At the r²SCAN+D4 level, trigonal molybdenum sulfoselenide (space group P-3m1) shows a density of 5.89 g/cm³ and an energy above competing phases of 11 meV/atom.
At the HSE06 level, orthorhombic barium bromate (space group Fdd2) shows a formation energy of -0.64 eV per atom. In experiments on Ba(BrO3)2 (phase not stated), the formation enthalpy is -752.66 kJ/mol, or -0.86676 eV/atom (298 K).
According to r2SCAN, rhombohedral Sr2Au6Zn3 intermetallic (space group R-3c) has a shear modulus of 25 GPa and a Young's modulus of 69 GPa.
At the r2SCAN level, the (101) surface of FeAl (space group P4/mmm) shows a work function of 4.74 eV.
According to r2SCAN, the (100) face of orthorhombic Cu2SiSeS2 (space group Imm2) has a surface energy of 0.35 J/m².
According to r2SCAN, a neutral Ni vacancy in CoNi2 (space group Immm) has a change of the net moment by a vacancy of -0.33 μB.
At the r2SCAN level, one-dimensional long-period superstructure PdCu3 (space group P4/mmm) shows a density of 9.96 g/cm³, an energy above competing phases of -14 meV/atom, a cohesive energy of 4.05 eV/atom and a states at Fermi level of 0.26 per eV per atom.
According to r²SCAN+rVV10, rhombohedral Ca3Au4 intermetallic (space group R-3) has a formation energy of -0.79 eV per atom.
At the HSE06 level, triclinic gallium aluminum oxide (Ga7AlO12) (space group P-1) shows a net magnetic moment of 0.00 μB per atom.
At the r²SCAN+rVV10 level, the (301) face of tetragonal La5Ge3N (space group I4/mcm) (remark: perhaps lowered by a distortion) shows a surface energy of 1.06 J/m².
At the an optimally tuned hybrid level, MgO (space group F-43m) shows a calculated band gap of 6.93 eV. As measured, MgO (rock-salt, Fm-3m) has a band gap of 8.0 eV (approximate value).
At the r²SCAN+rVV10 level, orthorhombic tetraarsenic triselenide (space group Pnma) shows a bulk modulus of 12 GPa.
At the r2SCAN level, the (110) surface of Ru3Ge7 (space group Im-3m) shows a work function of 4.52 eV.
According to HSE06, orthorhombic scandium aluminum nitride (ScAlN2) (space group Pna21) has a calculated band gap of 4.31 eV.
According to r2SCAN, Dy3Ir3Ga8 (space group Immm) has a volume of 17.8 Å³ per atom.
At the HSE06 level, orthorhombic magnesium metastannate (space group Cmcm) shows a calculated band gap of 3.77 eV. In the lab, MgSnO3 (phase not stated) shows an optical gap of 3.38 eV (film, direct allowed, spray-deposited from 1:1 Mg:Sn solution, annealed at 500 C, Tauc plot).